Simulation summary

With HSE06 hybrid DFT, we obtain for an O vacancy near the interface of amorphous La2O3 on amorphous HfO2 (4.9 Å into the amorphous La2O3 from interface 1, at a site bonded to 4 La) (remark: one site in one model; the glass itself may hold the carrier; not converged with the cell's size; this method missed its lab check; includes rebonding) a vertical level above valence band of amorphous La2O3 (charge +1 to 0) of 4.50 eV, a relaxation energy after the vertical transition (charge +1 to 0) of 0.78 eV, a vertical level above valence band of amorphous La2O3 (charge 0 to +1) of 3.06 eV, a relaxation energy after the vertical transition (charge 0 to +1) of 0.66 eV and a mass-weighted displacement ΔQ between the charge states (+1/0) of 14.5 amu^½ Å. With HSE06 hybrid DFT, we obtain for an O vacancy near the interface of amorphous La2O3 on amorphous SiO2 (2.4 Å into the amorphous La2O3 from interface 1, at a site bonded to 3 La) (remark: one site in one model; a lower structure may be missing; this method missed its lab check; includes rebonding) a vertical level above valence band of amorphous La2O3 (charge +2 to +1) of 4.24 eV, a relaxation energy after the vertical transition (charge +2 to +1) of 1.04 eV, a vertical level above valence band of amorphous La2O3 (charge +1 to +2) of 2.14 eV, a relaxation energy after the vertical transition (charge +1 to +2) of 1.06 eV and a mass-weighted displacement ΔQ between the charge states (+2/+1) of 6.2 amu^½ Å.